DFT results

SevenNet-0+D3(BJ) (machine-learned potential) run on monoclinic GaSeI [#11] (remark: without LO-TO splitting) finished: highest phonon wavenumber at q = 0 (without LO–TO splitting) = 266 cm-1
SG4 run on CdMg3Se4 [Pmm2] (remark: without LO-TO splitting) finished: highest phonon wavenumber at q = 0 (without LO–TO splitting) = 306 cm-1
HSE06 run on cubic LaYCuZn [#216] (remark: without LO-TO splitting) finished: highest phonon wavenumber at q = 0 (without LO–TO splitting) = 136 cm-1
r2SCAN+D3(BJ) run on TeP2O6F2 [P-3], +0.5% biaxial strain in the (0001) plane (remark: without LO-TO splitting) finished: highest phonon wavenumber at q = 0 (without LO–TO splitting) = 1068 cm-1
rev-vdW-DF2 run on L12 Pt3Sn, biaxial ε∥ = -1%, (001) plane (remark: without LO-TO splitting) finished: highest phonon wavenumber at q = 0 (without LO–TO splitting) = 172 cm-1
r2SCAN run on tetragonal HfPtNi2 [#123], in the HfPtPd2 lattice (remark: without LO-TO splitting) finished: highest phonon wavenumber at q = 0 (without LO–TO splitting) = 157 cm-1
Stillinger-Weber (force field) run on Zn6HgSe3Te4 [R3m] (remark: without LO-TO splitting) finished: highest phonon wavenumber at q = 0 (without LO–TO splitting) = 315 cm-1
r2SCAN run on monoclinic CaZrP2O8 [#12] (remark: without LO-TO splitting) finished: highest phonon wavenumber at q = 0 (without LO–TO splitting) = 1218 cm-1
r2SCAN+D3(BJ) run on trigonal ordered In0.375Ga0.625Se0.625S0.375 [#156], P = 3 GPa (remark: without LO-TO splitting) finished: highest phonon wavenumber at q = 0 (without LO–TO splitting) = 336 cm-1
PBEsol run on orthorhombic Cs2KNaOI2 [#71], biaxial ε∥ = +1.2%, (001) plane (remark: without LO-TO splitting) finished: highest phonon wavenumber at q = 0 (without LO–TO splitting) = 274 cm-1
r2SCAN run on Pb2AlTaO6 [Fm-3m] (remark: without LO-TO splitting) finished: highest phonon wavenumber at q = 0 (without LO–TO splitting) = 836 cm-1
r2SCAN+D3(BJ)-ATM run on tetragonal Na2MgSnSe4 [#82], P = 2 GPa (remark: without LO-TO splitting) finished: highest phonon wavenumber at q = 0 (without LO–TO splitting) = 334 cm-1
LDA run on MnPt3 [Pm-3m], on the lattice of MnFe3 (remark: without LO-TO splitting) finished: highest phonon wavenumber at q = 0 (without LO–TO splitting) = 433 cm-1
r2SCAN run on tetragonal BaSe2S [#113] (remark: without LO-TO splitting) finished: highest phonon wavenumber at q = 0 (without LO–TO splitting) = 365 cm-1
MACE-MPA-0 (machine-learned potential) run on rhombohedral Pb6HgSTe6 [#160] (remark: without LO-TO splitting) finished: highest phonon wavenumber at q = 0 (without LO–TO splitting) = 204 cm-1
Stillinger-Weber (force field) run on Zn2Cd4SeTe5 [P3m1], +1.5% biaxial strain in the (0001) plane (remark: without LO-TO splitting) finished: highest phonon wavenumber at q = 0 (without LO–TO splitting) = 282 cm-1